Simulation summary

Formula & System & Theory & Mo Bader charge (ground state) [e] & Bader atomic charge q(Mo) in the core-hole final state, hole charge counted [e] \\
\hline
clean Mo(110) & surface Mo atom (bonded to 10 Mo, and to N of the adsorbate; 0.1 Å above the adsorbate-free surface's top heavy atom) beside intact adsorbed SiMe3(NHSiMe3), adsorption density 0.89 nm⁻² & r²SCAN on r²SCAN+rVV10 geometries & 0.10 & -0.32 \\